Simulation summary

zinc-blende CdS in F-43m, interstitial B by DFT-r2SCAN => closest boron–sulfur distance, charge state +3 1.84 Å, closest boron–sulfur distance, charge state +1 1.66 Å
1T-HfS$_2$, boron on the hafnium site (BHf) by r2SCAN+rVV10 => closest boron–sulfur distance, charge state +1 1.83 Å, off-centre displacement of the B atom at charge +1 1.35 Å, closest boron–sulfur distance, charge state -1 1.84 Å, off-centre displacement of the B atom at charge -1 1.26 Å